formula & symmetry & functional & HSE06 BTE fraction of phonon thermal conductivity arising from intermode tunneling at room temperature [%] & κ$_{L}$ anisotropy (max/min) at room temperature from the HSE06 phonon BTE & κ$_{L}$ along the lowest-κ direction at room temperature (HSE06, BTE) [W/m-K] & avg. phonon linewidth/frequency (300 K, BTE, HSE06) [%] & mean phonon thermal conductivity at room temperature from Boltzmann transport with the HSE06 hybrid functional [W/m-K] & orientation-averaged phonon thermal conductivity at room temperature for a crystallite size of 20 nm, calculated with the HSE06 hybrid functional [W/m-K] \\
\hline
β-O$_{2}$Pt & Pnnm, #58 & Boltzmann equation in the hybrid HSE06 & 0.17 & 1.87 & 62.41 & 0.38 & 80.68 & 16.32 \\